DFT results

Within r²SCAN, CrFe2Zn (Cmm2, #35) is found to have a plasma frequency of 4.14 eV, a rms Fermi velocity of 3.78 ×10⁵ m/s, a resistivity times mean free path of 12.1 ×10⁻¹⁶ Ω m², a lowest plasma frequency of 2.61 eV, a highest plasma frequency of 4.81 eV and a resistivity times mean free path along best axis of 8.88 ×10⁻¹⁶ Ω m².